DFT results

Within transition-state theory with Eckart tunneling on ωB97M-V//ωB97X-D3(BJ) (ωB97X-V for some structures), the reaction of WOF₄ with SiHCl₃ to form WO(SiCl₃)F₃ and HF in the gas phase (remark: not checked against measurements) is found to have a log₁₀ reaction probability per collision (100 °C, high-pressure limit) of -34.2, a log₁₀ reaction probability per collision (200 °C, high-pressure limit) of -28.1, a log₁₀ reaction probability per collision (300 °C, high-pressure limit) of -24.1 and a log₁₀ reaction probability per collision (400 °C, high-pressure limit) of -21.3.

Within transition-state theory with Eckart tunneling on ωB97M-V//ωB97X-D3(BJ), the homogeneous gas reaction in which Mo(CH₂CHCHCH₂)₂ oxidatively adds H₂O to afford MoH(CH₂CHCHCH₂)₂(OH) (remark: this method missed its lab check on rates; needs a change of spin, so may be far slower; another path, which needs no crossing of spins, may set the rate; may be far slower at low pressure) is found to have a high-pressure-limit log₁₀(reaction efficiency per collision) on the singlet PES at 100 °C of -14.2, a high-pressure-limit log₁₀(reaction efficiency per collision) on the singlet PES at 200 °C of -12.5, a high-pressure-limit log₁₀(reaction efficiency per collision) on the singlet PES at 300 °C of -11.2 and a high-pressure-limit log₁₀(reaction efficiency per collision) on the singlet PES at 400 °C of -10.4.